crystal	symmetry	method	solar-to-electric conversion efficiency [%]	solar cell fill factor in sunlight [%]	Jsc/Pin under sunlight [mA/W]	PV cell open circuit voltage under solar irradiation [V]
Ga₆AlAs₇ (gallium aluminum arsenide)	I4̄m2	a photovoltaic cell's simulation (drift-diffusion, with HSE06's gap and AMSET on r2SCAN's bands)	19.7	79	303	0.82